First-principles data

Lu3InN4 (C2/c) | r2SCAN+rVV10 | hole mass (harmonic mean over directions) 0.488 m_e
CsInTi2O6 (P4/mmm), on the lattice of CsInHf2O6 | DFT (PBE) (remark: doubtful: the gap is so narrow that the bands may be inverted) | hole mass (harmonic mean over directions) 1.244 m_e
RbCdF3 (Pm-3m), -0.75% biaxial strain in the (110) plane | r2SCAN meta-GGA (remark: doubtful) | hole mass (harmonic mean over directions) 1.010 m_e
SnGe3Te4 (Cm) | r2SCAN meta-GGA | hole mass (harmonic mean over directions) 0.174 m_e
Mg2Cd2CaZnO6 (Cm) | r2SCAN+D3(BJ)-ATM (remark: doubtful) | hole mass (harmonic mean over directions) 2.528 m_e
rock-salt MgS (Fm-3m), +1% biaxial strain in the (001) plane | DFT-LDA | hole mass (harmonic mean over directions) 0.481 m_e | energy relative to the unstrained cell 1.864 meV/atom | mean in-plane stress, positive in tension 1.741 GPa
Ruddlesden-Popper Sr2SnO4 (I4/mmm), +0.8% equibiaxial strain in (110) | DFT (PBEsol) (remark: doubtful) | hole mass (harmonic mean over directions) 1.336 m_e
fluorite CdF2 (Fm-3m) | WC | hole mass (harmonic mean over directions) 2.778 m_e
Pb2ZrSnO6 (Pmm2), uniaxially strained by +1.5% along [100] | DFT (PBEsol) (remark: doubtful) | hole mass (harmonic mean over directions) 1.681 m_e
ordered Mg0.5Zn0.5O (R-3m), +2.4% strain along the [0001] axis, no transverse cell relaxation | DFT-LDA | hole mass (harmonic mean over directions) 1.074 m_e
LiBiI4 (Imma) | DFT (PBE) (remark: doubtful) | hole mass (harmonic mean over directions) 1.560 m_e
3C-GaP, uniaxially strained by -1% along [110] | PW91 | hole mass (harmonic mean over directions) 0.230 m_e; vs measured: unstrained GaP (sphalerite, F-43m): hole mass = 0.67 m_e
Li3Ag2F5 (Immm) | r2SCAN meta-GGA | hole mass (harmonic mean over directions) 2.323 m_e
MgSnZn2O4 (Cm) | rev-vdW-DF2 (remark: doubtful) | hole mass (harmonic mean over directions) 1.496 m_e
ordered W0.75Mo0.25O3 (I4mm), -1.2% equibiaxial strain in (001) | DFT (PBEsol) (remark: doubtful) | hole mass (harmonic mean over directions) 1.596 m_e
Ga6PAs5 (Cm), -0.75% equibiaxial strain in (001) | r2SCAN+D3(BJ) | hole mass (harmonic mean over directions) 0.129 m_e